the reaction Rh(CO)* → Rh* + CO* on Rh(111); rev-vdW-DF2 (remark: this method missed its lab check); activation energy from the adsorbed reactant 0.35 eV
gaseous IrClBr3⁻, anion of: tribromochloroiridium; ωB97M-V//ωB97X-D3(BJ); multiplicity of the most stable spin state 3
reaction Ir(EtCp)(cod)* + O* → Ir(cyclo[C(CHCH3)CHCHCHCH])(cod)* + OH* on Ir(111), cod: 1,5-cyclooctadiene; harmonic transition-state theory on RPBE//rev-vdW-DF2; log10 of the forward rate coefficient in s⁻¹ per surface site at 200 °C, for unit coverages of the reactants 0.7; log10 of the forward rate coefficient in s⁻¹ per surface site at 300 °C, for unit coverages of the reactants 3.0; log10 of the forward rate coefficient in s⁻¹ per surface site at 400 °C, for unit coverages of the reactants 4.6; common logarithm of the rate constant of the back reaction in s⁻¹ per site, at 300 °C and unit coverages -4.5
perovskite superlattice with SrTiO3 and LaAlO3 layered parallel to the (001) plane, period of 3 + 1 cation planes, relaxed to zero stress, P4bm symmetry, axes apc ≤ bpc; r²SCAN+rVV10 (remark: not checked against measurements); cell parameter a 3.859 angstrom; unit cell parameter b 3.859 angstrom; length of lattice vector c 3.891 angstrom; volume per formula unit 57.95 Å3; average bond angle at anions shared by neighboring octahedra 172.1 degrees
gaseous TiClBr, name: bromochlorotitanium; ωB97M-V without VV10//ωB97X-D3(BJ); permanent dipole moment 0.04 D
ZrO2 + 6.25 at.% Y (cation basis), orthorhombic Pbca, antipolar, with 1.56% of O sites empty to balance the dopant charge, polar-phase (111) in-plane lattice, ε∥ = +1%, this phase in its lowest-energy epitaxial orientation, single quasirandom Zr30Y2O63 supercell; r²SCAN+rVV10; volume per cation 34.44 Å3; mean biaxial stress (tension positive) 3.9 GPa
wurtzite ZnO with 4.17% Na and 4.17% Ga on the cation sublattice, zero pressure, one Zn44Na2Ga2O48 SQS, single-domain state; HSE06 (remark: the same calculation in r2SCAN+rVV10 missed its lab check); 33 component of the piezoelectric strain tensor d 10.2 pm/V; 31 component of the piezoelectric strain tensor d -4.9 pm/V; 15 component of the piezoelectric strain tensor d -10.0 pm/V; d33,f (clamped film, along c) 5.50 pm/V
dissociation of adsorbed SiI3CH3 into adsorbed CH3 and SiI3 on the Si-terminated C54 TiSi2(111) surface; RPBE//rev-vdW-DF2 (remark: only an estimate, as no saddle converged; the reactant is unbound in this method, so this means little); activation energy from the adsorbed reactant 1.40 eV
breakdown of MoO2(CH3)I already adsorbed on molybdenum (110) into MoO2I* and CH3*; harmonic transition-state theory on rev-vdW-DF2 (remark: this method missed its lab check on barriers; a bond is so stretched that an adsorbate may be little more than its pieces; the barrier may be too low, as DFT didn't follow the whole path); common logarithm of the rate constant of the back reaction in s⁻¹ per site, at 300 °C and unit coverages 5.1
In-Ga-Zn oxide (amorphous, 3:1:1 metal atomic ratio), O atom (bonded to 2 In and 1 Ga; 2.95 Å from the defect) at an O vacancy (charge +2; the missing O was bonded to 3 In and 1 Ga; nearest metals Ga at 2.1 Å, In at 2.5 Å, In at 2.5 Å, In at 2.7 Å and In at 3.3 Å); r²SCAN (remark: such values missed their lab check; a learned potential made the glass); ¹⁷O NMR quadrupolar coupling parameter C_Q 6.74 MHz; EFG tensor asymmetry 0.68
Ba-doped rutile TiO2 with 1 Ba replacing Ti and 1 O vacancy per 16 formula units, most stable configuration found, cell and ions fully relaxed, P1 symmetry, ideal rutile axes (a ≤ b); r²SCAN+rVV10 (remark: not checked against measurements; the rutile cell is partly reconstructed; the rutile cell can't hold a distortion that may lower it); cell parameter a 4.580 angstrom; unit cell parameter b 4.706 angstrom; length of lattice vector c 2.978 angstrom; volume per formula unit 32.08 Å3; largest absolute difference between a cell angle and 90° 1.2 degrees
gas-phase dissociative ionization e⁻ + SiF2(NMe2) → SiF2 + NMe2⁺ + 2 e⁻; CCSD(T)//ωB97X-D3(BJ) (remark: not checked against measurements; a ground state's spin is unsure; the ion is taken intact, though it has a lower isomer); Eth (thermochemical, 0 K) 11.00 eV
dicobalt hexacarbonyl tert-butylacetylene adsorbed on fluorinated β-Ga2O3(010), with 2.9 terminal F and 8.7 bridging F per nm², coverage 0.73 per nm², intact; r²SCAN+rVV10 (remark: the surface is metastable, as it has a lower form); deformation energy of the surface 0.30 eV; E(adsorbate in adsorbed geometry) − E(relaxed free adsorbate) 0.19 eV; adsorbate-surface interaction energy E_int at the adsorbed geometry -2.00 eV; ΔEc,nl on adsorption (nonlocal dispersion term) -0.78 eV
(0001) surface of fluorinated α-Al2O3, 15.3 F atoms/nm², reaction Al* + 3 F* + CH3CN(g) → Al vacancy + AlF3(CH3CN)(g) at a top Al atom (originally bonded to 3 O and 3 F), in-plane supercell area: 1.37 nm2; rev-vdW-DF2//r²SCAN+rVV10 (remark: not checked against measurements); energy change of the overall reaction per etched atom 2.66 eV
aqueous reaction H2O + H14Si9 (SMILES [SiH2]1[SiH]2[SiH2][SiH]3[SiH2][SiH]1[SiH2][SiH]3[SiH2]2) → H16OSi9 (SMILES O[SiH]1[SiH2][SiH]2[SiH2][SiH2][SiH2][SiH]([SiH2]1)[SiH2]2), 1 molar in pure water, molecules treated as undissociated, explicit solvent omitted; ωB97M-V/SMD//B3LYP-D4 (remark: checked against only a few measurements); Gibbs free energy of reaction at 25 °C -41.3 kJ/mol; electronic energy difference ΔEel (products minus reactants) -60.9 kJ/mol
a-SiN:H with 20 at.% H (Si44N62H26 model), reaction Si-H + HBr → Si-Br + H2 of one molecule with one Si-H bond, one representative 1.47 Å bond, attacked Si coordinated by 1 H and 3 N, leaving H by 1 Si; r²SCAN+rVV10 (remark: the glass is a bond-switching model; the highest of 2 saddles; rough, as the saddle's unstable mode wasn't resolved); zero-point vibrational energy (ZPVE) correction to the saddle-point energy relative to the free molecule and the gas-free glass 0.02 eV
reaction MoO2Br2(g) + 5 SiH2I2(g) → MoSi2(s) + SiBr2(g) + 2 SiO(g) + 5 H2(g) + 10 I(g); optB88-vdW//rev-vdW-DF2 (remark: this method missed its lab check, putting depositions too far uphill); reaction energy (electronic) 19.39 eV; reaction free energy ΔG(T = 200 °C, pi = 1 bar for each gas) 13.11 eV; reaction free energy ΔG(T = 300 °C, pi = 1 bar for each gas) 11.84 eV; reaction free energy ΔG(T = 400 °C, pi = 1 bar for each gas) 10.57 eV
Ta(110) with Ti on 1/4 of the lattice sites of the first layer; r²SCAN+rVV10 (remark: the slab's magnetism may be an artefact; the added element's arrangement is assumed); work function Φ 4.79 eV
aqueous-phase Si–N bond cleavage by H2O, aided by ethylenediamine, in the SiN_x model cluster Si(NHSiH3)2F-NHSiH3, with 3 extra explicit water molecules and 1 M etchant, via an associative route; ωB97M-V/SMD//B3LYP-D4 (remark: this method missed its lab check); reactant complex (RC) electronic energy relative to infinitely separated reactants -35.4 kJ/mol; ΔE_elec of TS1 (Si-O formation) vs. separated reactants -23.0 kJ/mol; Eel(INT1, adduct) − Eel(separated reactants) -45.7 kJ/mol; electronic energy of the second saddle point (H transfer) relative to the separated-reactant asymptote -44.9 kJ/mol; electronic energy of the second reaction intermediate (adduct) measured from the reactants at infinite separation -78.5 kJ/mol; third-step (H transfer) transition-state electronic energy relative to the reactants at infinite separation -34.6 kJ/mol
two-atom system of uncharged As and Pb in free space, lowest-energy state found, classical scattering from the repulsive branch, as a function of c.m. collision energy; scalar-relativistic CCSD(T) (remark: not checked against measurements); diffusion cross section at 100 eV 5.02 Å²; diffusion cross section at 300 eV 3.27 Å²
initially bare wurtzite ZnO(10-10), after adsorbing 11.9 H per nm², reaction 1/2 H2(g) → H(surface), 1.34 nm² cell; HSE06//r²SCAN+rVV10 (remark: not checked against measurements); average ΔE of reaction over the coverage range from zero to the present coverage -0.28 eV; mean reaction energy between 8.9 nm⁻² and this coverage -0.17 eV
gaseous PtOCl2, name: dichlorooxoplatinum; PBE0-D3(BJ)//ωB97X-D3(BJ) (remark: not checked against measurements); VDE (anion) 3.92 eV
two-atom system of uncharged S and In in free space, lowest electronic state found, interaction energy divided by the bare nuclear Coulomb repulsion; scalar-relativistic r²SCAN (remark: not checked against measurements); screening function Φ(R = 0.25 Å) 0.184; screening function Φ(R = 0.3 Å) 0.148; screening function Φ(R = 0.35 Å) 0.119; screening function Φ(R = 0.4 Å) 0.0952; screening function Φ(R = 0.5 Å) 0.0636; screening function Φ(R = 0.6 Å) 0.0448
single N-for-O substitution in an amorphous oxide with cation composition In:Ga:Zn = 2:3:1, O site, d(O–Ga) = 1.87, 2.04 Å and d(O–In) = 2.26, 2.41 Å in the pristine structure; DD-PBE0 (remark: a learned potential made the glass; not checked against measurements, and a related check on crystals missed; a single hole may be bound too weakly; one site in one model; may include the glass's own relaxation); effective two-electron correlation energy (U_eff) 0.06 eV